Dy₂ZnS₂O₁₄Te₂ (space group P1̄) by DFT (r2SCAN) => average atomic basin volume of dysprosium from Bader analysis 13.2 Å3, average atomic basin volume of zinc from Bader analysis 8.4 Å3, average atomic basin volume of tellurium from Bader analysis 19.0 Å3, average atomic basin volume of sulfur from Bader analysis 3.5 Å3, average atomic basin volume of oxygen from Bader analysis 14.6 Å3